Calculated properties

compound	space group	case	functional	remark	γ_surf [J/m²]
Rh2In2Sn	P4/mbm	(100) surface, 7.1 Å film	HISS+SOC	doubtful: it includes the strain energy of another functional's geometry	1.40
(010)-oriented Pd2Ni3GeSi3 surface	Amm2, #38	5.4 Å film	r²SCAN	doubtful: it includes the strain energy of another functional's geometry	1.72
(010)-oriented BaPd5Ga2 surface	Immm, #71	10.6 Å film	SOGGA	doubtful: it includes the strain energy of another functional's geometry	1.37
(001)-oriented CaScAuTe3 surface	P21/m, #11	9.6 Å film	HSE	doubtful: it includes the strain energy of another functional's geometry	0.17
(010)-oriented MoSi3C4 surface	Cm, #8	4.6 Å film	HISS	doubtful: it includes the strain energy of another functional's geometry	2.26
Ta5Mo	C2/m	(100) surface, 4.9 Å film	HSE12	doubtful: it includes the strain energy of another functional's geometry	2.79
Fe2GeO5	Cmcm	(001) surface, 4.7 Å film	SevenNet-l3i5 (machine-learned potential)	-	1.12
(100)-oriented Mn2Fe surface	C2/m, #12	8.6 Å film	GGA-PBEsol	doubtful	3.69
(001)-oriented Ca8Mg2Rh surface	C2/m, #12	13.4 Å film	HSE	doubtful: it includes the strain energy of another functional's geometry	0.50
(001)-oriented CuGaOS surface	P21/c, #14	5.9 Å film	HSE	-	0.60
AgInSe2 (AISe)	P3m1, #156	(11-20)-oriented surface, 8.6 Å film	GGA-PBEsol	-	0.18
(110)-oriented Sc4PS4 surface	I4/m, #87	11.5 Å film	MACE-MPA-0 (machine-learned potential)	-	0.92
NbW2Mo4	Fmmm	(100) surface, 7.9 Å film	r2SCAN+SOC	doubtful: it includes the strain energy of another functional's geometry	3.62
(010)-oriented Sc2CuGa2 surface	C2/m, #12	4.1 Å film	HSE	doubtful: it includes the strain energy of another functional's geometry	1.57
TaW2MoN4	P-6m2	(11-20) surface, 7.1 Å film	AM05	doubtful: it includes the strain energy of another functional's geometry	2.96
(10-10)-oriented Fe6Ge2P surface	P-62m, #189	10.9 Å film	GGA-PBEsol	-	2.02